Computed values

- amorphous InGaZnO4 (cooled at 270 K/ps), In atom (bonded to 5 O; 3.65 Å from the defect) at an O vacancy (charge 0; the missing O was bonded to 1 In, 1 Ga and 1 Zn; nearest metals Ga at 1.6 Å, In at 2.4 Å, Zn at 2.5 Å, Zn at 2.8 Å and In at 3.0 Å): r²SCAN (remark: such values missed their lab check, which had only other elements; a learned potential made the glass; it may ionize in a larger cell; the sign means little, as η is near 1) quadrupole coupling C_Q of ¹¹⁵In -175 MHz, field-gradient asymmetry η 0.92
- 4H-silicon carbide, F–B defect pair (F_C–B_C), 4H polytype, charge +2, on the C site with 4 Si at 1.89 Å and the C site with 4 Si at 1.88 to 1.90 Å, atom: F with 3 Si at 1.82 to 2.30 Å, part of the defect: r2SCAN ΔSCF (remark: such values missed their lab check, which had only other elements) core-level F 1s binding-energy shift (relative to F on C's site at charge +1) 0.42 eV, initial-state part of the F 1s shift (relative to F on C's site at charge +1) 0.82 eV, final-state (screening) part of the F 1s shift (relative to F on C's site at charge +1) -0.40 eV
- amorphous SiOCN with 11% H (modelled as Si40O40N18C10H14), one Ne atom, at one cell's lowest site, centred 2.65 Å from the nearest atom of the undisturbed glass, closest contact Ne to H 2.65 Å: r2SCAN+rVV10 (remark: not checked against measurements; the glass is a bond-switching model) solution energy (from the free gas, negative if bound) -0.14 eV, zero-point correction to the solution energy 0.01 eV
- vacancy-compensated Lu-doped Pca2₁ Hf₀.₅Zr₀.₅O₂, Lu on 18.8% of cation sites and vacancies on 4.69% of O sites, stress-free, one quasi-random Hf13Zr13Lu6O61 cell, uniform polarization reversal through the tetragonal structure: r2SCAN+rVV10 (remark: not checked against measurements; the polar phase is strongly distorted; the tetragonal structure is distorted; the reversed state isn't stable) barrier to reach the tetragonal phase 14.9 meV per formula unit
- Hf(OMe)4 adsorbed on Si(100)-(2×1), with one H on each dimer atom, coverage 0.85 per nm², intact: RPBE-D3//r2SCAN+rVV10 (remark: not checked against measurements; counts from the monomer, though the vapour can be largely dimers) adsorption energy (negative if bound) -0.49 eV
- SiBr₄ + Zn(C₂H₅)₂ → SiBr₃CH₂CH₃ + Zn(C₂H₅)Br ligand-exchange transition state in the gas phase, singlet path: ωB97X-D3(BJ) Zn-Br distance (forming bond) 2.74 Å, Zn-Br Mayer bond order (forming bond) 0.23
- hafnium silicon selenide (space group No. 129), r2SCAN structure: r2SCAN with spin–orbit coupling ballistic conductance per area (across the (001) plane) 0.0728 ×10¹⁵ S/m², ballistic conductance per area (across the (100) plane) 0.289 ×10¹⁵ S/m², ballistic conductance per area (across the (110) plane) 0.267 ×10¹⁵ S/m², ballistic conductance per area (across the (101) plane) 0.274 ×10¹⁵ S/m², ballistic conductance per area (across the (111) plane) 0.259 ×10¹⁵ S/m²
- Si-N bond breaking by H2O in the water-solvated Si(OH)₃-NHCH₃ cluster model of SiCN, 3 further explicit waters, in pure water, associative path: r2SCAN-D4/SMD//B3LYP-D4 (remark: this method missed its lab check; ωB97M-V's Si-N barriers are far below those from measured etch rates) Gibbs energy barrier at 25 °C (largest rise from the reactants or any minimum reached first) 36.4 kJ/mol, log10 of the Eyring rate per bond in s⁻¹ (25 °C, in pure water) 6.4
- gaseous GeH(OMe)3, name: trimethoxygermane: ωB97M-V//ωB97X-D3(BJ) O 2p share of the orbital emptied by vertical ionization 76 %, H 1s share of the orbital emptied by vertical ionization 15 %, C 2p share of the orbital emptied by vertical ionization 7 %, root-mean-square radius of the orbital emptied by vertical ionization 2.0 Å
- β-silicon nitride, N self-interstitial, charge +2, spin 1/2, about Cs symmetry, nucleus: N with 1 N at 1.17 Å and 1 Si at 1.74 Å, part of the defect and with the most spin: r2SCAN on HSE06 geometries quadrupole coupling eQVzz/h of ¹⁴N 4.14 MHz, net spin on the atom (in its Voronoi cell) 0.567 electrons
- amorphous ternary oxide containing indium and zinc in a mole ratio of 5 to 1, O atom (bonded to 4 In at 2.16 to 2.34 Å), defect-free, quenched sample 1: LAK on r2SCAN geometries (remark: such values missed their lab check; a learned potential made the glass) quadrupole coupling C_Q of ¹⁷O 0.98 MHz
- bare Ir(111), surface Ir atom (bonded to 9 Ir, and to Pt of the adsorbate; level with the adsorbate-free surface's top heavy atom; one of 3 alike) beside the adsorbed product of the step Pt(MeCp)Me3 → Pt(MeCp)Me2* + Me*, coverage 0.98 per nm²: r2SCAN+rVV10 (remark: the product may have lower forms) shortest bond length Ir-Ir 2.64 Å, longest bond length Ir-Ir 2.76 Å, bond length Ir-Pt (to the adsorbate) 2.63 Å
- acetone adsorbed on dried amorphous SiO2, with strained, exposed Si and 1.4 free OH per nm², coverage 0.69 per nm², intact: rev-vdW-DF2//r2SCAN+rVV10 (remark: the same calculation in r2SCAN+rVV10 missed its lab check; one small patch, and a learned potential made the glass; the surface is metastable, as it has a lower form; at best metastable, as a reacted form is lower in r2SCAN+rVV10) adsorption energy (negative if bound) -1.29 eV
- dissociation of gas-phase AlCl₂(NH₃) on electron capture into neutral Cl and a loose fragment complex of overall formula AlCl(NH₃)⁻: B2GP-PLYP-D3(BJ)//ωB97X-D3(BJ) (remark: not checked against measurements) thermochemical threshold energy at 0 K 3.87 eV
- clean (0001) surface of cobalt, reaction MoCl5 → MoCl4* + Cl* at a full inhibitor layer of acetylacetone (enol) (bound by Hacac → C5H7O2* + ½ H2; 2.7 per nm²), less one molecule per cell,, 1.47 nm² cell: optB88-vdW//r2SCAN+rVV10 (remark: not checked against measurements) transition-state energy (relative to the separated reactants) -3.08 eV, activation barrier (from the adsorbed state) 1.24 eV, reaction energy (from the separated reactants to the adsorbed products) -3.37 eV
- decomposition of surface-bound CH₂N to surface-bound HCN and hydrogen adatom on Ru(0001): harmonic transition-state theory on r2SCAN+rVV10//rev-vdW-DF2 (remark: the same calculation in rev-vdW-DF2 missed its lab check on barriers) log10 of the forward rate constant in s⁻¹ (200 °C) 4.3, log10 of the forward rate constant in s⁻¹ (300 °C) 5.9, log10 of the forward rate constant in s⁻¹ (400 °C) 7.0, log10 of the backward rate constant in s⁻¹ (300 °C, per site at unit coverages) 4.8
- P21/c monoclinic phase of Hf₀.₅Zr₀.₅O₂ with Mg dopants at 6.25% of cation sites and charge-neutralizing O vacancies at 3.12% of sites, clamped to the polar phase's (111) plane at 0% biaxial strain, in its own lowest orientation, one quasi-random Hf15Zr15Mg2O62 cell: GGA-PBEsol (remark: not checked against measurements; the monoclinic phase is strongly distorted) shortest edge of the pseudocubic cell 5.068 Å, middle edge of the pseudocubic cell 5.153 Å, longest edge of the pseudocubic cell 5.341 Å
- SiFI(ads) → SiF(ads) + I(ads) on Si-terminated IrSi(011) (axes b < a < c): harmonic transition-state theory on optB88-vdW//rev-vdW-DF2 (remark: the same calculation in rev-vdW-DF2 missed its lab check on barriers; the saddle has no imaginary mode on a rigid slab) log10 of the forward rate constant in s⁻¹ (200 °C) 7.1, log10 of the forward rate constant in s⁻¹ (300 °C) 8.0, log10 of the forward rate constant in s⁻¹ (400 °C) 8.7, log10 of the backward rate constant in s⁻¹ (300 °C, per site at unit coverages) 8.7
- AlPd₅I₂ (space group No. 139), r2SCAN structure: r2SCAN with spin–orbit coupling + Boltzmann transport with a constant relaxation time (remark: the same calculation in r2SCAN missed its lab check on Hall coefficients for a constant mean free path; without dispersion, so weakly bound layers or chains may lie too far apart; so anisotropic that a polycrystal's value can lie far from the mean) ordinary weak-field Hall coefficient at 295 K (negative if electron-like) (field along a) 0.907 ×10⁻¹⁰ m³/C, ordinary weak-field Hall coefficient at 295 K (negative if electron-like) (field along c) -15.6 ×10⁻¹⁰ m³/C, ordinary weak-field Hall coefficient at 295 K (negative if electron-like) (averaged over directions) -4.58 ×10⁻¹⁰ m³/C
- gas-phase reaction P(NEtMe)3 → PH(NEtMe)2 + MeN=CHMe: ωB97M(2)//PBE0-D3(BJ) (remark: not checked against measurements) reaction enthalpy at 298 K 94.8 kJ/mol
- bixbyite-structure In₂O₃(111) fluorinated to 3.4 F per nm², top In atom (originally bonded to 3 O and 3 F) carrying 2 hfac (the surface has 2 F fewer), 1.78 nm² cell: r2SCAN+rVV10 (remark: a state may be metastable) Bader charge of the In atom 1.99 e, total Bader charge of the ligands -1.60 e, outward displacement of the In atom 0.13 Å, length of the In atom's shortest bond to the surface 2.08 Å, number of the In atom's remaining bonds to the surface 4
- gas-phase dissociative electron attachment e⁻ + ZnCl(dmp) → Zn(dmp) + Cl⁻, dmp: 3-dimethylaminopropyl: r2SCAN-D4//ωB97X-D3(BJ) (remark: not checked against measurements) thermochemical threshold energy at 0 K 1.30 eV
- Mo(110), with half a layer of O in threefold hollows (2×1), reaction H2 → H* + H* (dissociative adsorption), 1.12 nm² cell: r2SCAN+rVV10 (remark: not checked against measurements) adsorption energy before reaction (negative if bound) -0.11 eV, reaction energy (from the separated reactants to the product) -0.94 eV
- α-alumina (space group No. 167), substitutional Zn impurity at the Al site, charge +1, spin 1, about C3 symmetry, nucleus: Al with 6 O at 1.84 to 1.96 Å, 1.9 Å from the atom with the most spin, mean of 3 alike: HSE06 (remark: the sign means little, as η is near 1) quadrupole coupling eQVzz/h of ²⁷Al -2.52 MHz, field-gradient asymmetry η 0.94
- Te-doped polar orthorhombic ZrO₂ (Pca2₁) with Te on 12.5% of cation sites, stress-free, one quasi-random Zr28Te4O64 cell: r2SCAN+rVV10 (remark: not checked against measurements) lattice constant a 5.326 Å, lattice constant b 5.089 Å, lattice constant c 5.094 Å
- Rh (space group Fm-3m), vanadium (V, which isn't a vacancy) on Rh's site next to a vacancy of Rh, in the lowest form on its migration path: r²SCAN (remark: a rival form or path lies close; the same calculation in PBEsol missed its lab check) lowest principal value of the elastic dipole (positive if it expands the crystal) -10.4 eV, middle principal value of the elastic dipole (positive if it expands the crystal) -10.4 eV, highest principal value of the elastic dipole (positive if it expands the crystal) -9.9 eV
- MnP-type RhSi(011) slab with one Pt-for-Si substitution 1.4 Å from its Si-terminated surface, axes b < a < c, Pt relaxes off the site: RPBE on rescaled rev-vdW-DF2 geometries (remark: the same calculation in rev-vdW-DF2 missed its lab check on pure metals) substitution energy (Pt taken from solid Pt, Si returned to solid Si) 2.17 eV, segregation energy (from the like site 4.2 Å deep, negative if this site is favored) -0.73 eV
- gaseous V(NH2)3, name: triamidovanadium: ωB97M-V//ωB97X-D3(BJ) ground-state spin multiplicity 3
- Cu (space group Fm-3m), Ni on Cu's site next to a vacancy of Cu, in the lowest form on its migration path: GGA-PBEsol (remark: a rival form or path lies close; this method missed its lab check) isotropic principal value of the elastic dipole (positive if it expands the crystal) -5.4 eV
- Ru₂Sc (space group No. 194), r2SCAN structure: PBEsol + Boltzmann transport with a constant mean free path (remark: the same calculation in r2SCAN missed its lab check; so anisotropic that a polycrystal's value can lie far from the mean) apparent carrier density from the size of the mean Hall coefficient at 295 K 6.82 ×10²² cm⁻³, Hall mobility at 295 K per nm of mean free path 0.921 cm²/(V s)
- pair of neutral Co and Hg atoms in vacuum, lowest electronic state found, spin-unrestricted: scalar-relativistic Hartree-Fock (remark: unlike r2SCAN's) net number of unpaired spins (1 Å apart) 5, net number of unpaired spins (1.1 Å apart) 5, net number of unpaired spins (1.2 Å apart) 5, net number of unpaired spins (1.3 Å apart) 5, net number of unpaired spins (1.4 Å apart) 5, net number of unpaired spins (1.5 Å apart) 5
- amorphous In-Ga-Zn oxide (In:Ga:Zn = 2:1:3), O atom (bonded to 1 In, 1 Ga and 1 Zn; 3.37 Å from the defect) at an O vacancy (charge +2; the missing O was bonded to 2 In, 1 Ga and 1 Zn; nearest metals In at 2.4 Å, In at 2.5 Å, Zn at 2.6 Å, Ga at 2.8 Å and Zn at 2.9 Å): HSE06 on r2SCAN geometries (remark: such values missed their lab check; a learned potential made the glass) quadrupole coupling C_Q of ¹⁷O 4.75 MHz